With rev-vdW-DF2, we obtain for NH3 coadsorbed with acac on Rh(211) (acac preadsorbed at 1.7 nm⁻²) (1.78 nm² cell, acac: acetylacetonate) a net adsorbate charge (Bader partitioning of the electron density) of 0.19 e, a work function change upon adsorption, ΔΦ of -0.33 eV and a harmonic ν_max of the adsorbate of 3456 cm^-1.
Calculations on BH2 adsorbed on the Mo(321) surface precovered with 7.2 × 10^14 Cl atoms/cm² (1.11 nm² cell) with rev-vdW-DF2 (remark: the layer rearranges into a higher form than its reference, and a lower one may exist) yield a net adsorbate charge (Bader partitioning of the electron density) of -0.71 e, a work function change upon adsorption, ΔΦ of -0.17 eV and a harmonic ν_max of the adsorbate of 1926 cm^-1.
With rev-vdW-DF2, we obtain for the CHC(C)OH/Ir(100) adsorption system a net adsorbate charge (Bader partitioning of the electron density) of -0.37 e, a work function shift on adsorption at 1 adsorbate per 1.19 nm² of -0.69 eV and a harmonic ν_max of the adsorbate of 3576 cm^-1.
Calculations on CNH2* on tetragonal MoSi2(110) (Mo/Si termination) with rev-vdW-DF2 yield a net adsorbate charge (Bader partitioning of the electron density) of -1.61 e, a work function shift on adsorption at 1 adsorbate per 1.25 nm² of -0.42 eV and a harmonic ν_max of the adsorbate of 3428 cm^-1.